Ti2FeIr2CuGa2 (P-4m2, #115), -1.5% biaxial strain in the (001) plane, other dimensions held by DFT-PBEsol (remark: doubtful) => energy relative to the unstrained cell 8.797 meV/atom